Calculations on tetragonal Al2PAs (space group No. 115) with WC yield a mean electron mass of 0.29 electron masses.
With DFT-PBEsol, we obtain for cubic MoTa3 (space group No. 225) a density of 15.62 g/cm³, a mean distance to the nearest neighbour of 2.804 Å, a lattice constant a of 6.476 Å, a mean distance from Mo to its 8 nearest neighbours of 2.804 Å and a mean distance from Ta to its 8 nearest neighbours of 2.804 Å.